DFT results

When the calcium-calcium pair ($\mathrm{Ca_{Al}}$–$\mathrm{Ca_{Al}}$) in alpha-Al$_2$O$_3$ (R-3c) (charge -1, spin 1/2, about C1 symmetry, nucleus: Al with 6 O at 1.82 to 1.97 Å, 1.92 Å from the atom with the most spin) is calculated with PBEsol on HSE06 geometries, the ²⁷Al quadrupolar coupling constant is 3.85 MHz and the site spin magnetisation (Voronoi-cell integration) is -0.005 electrons.
When the sulfur-zirconium pair ($\mathrm{S_{N}}$–$\mathrm{Zr_{Al}}$) in wurtzite AlN (charge 0, spin 1, about C3v symmetry, nucleus: Al with 3 N at 1.85 to 1.87 Å and 1 S at 2.19 Å, 3.77 Å from the atom with the most spin, mean of 3 alike) is calculated with r²SCAN on HSE06 geometries, the ²⁷Al quadrupolar coupling constant is 9.19 MHz and the site spin magnetisation (Voronoi-cell integration) is 0.025 electrons.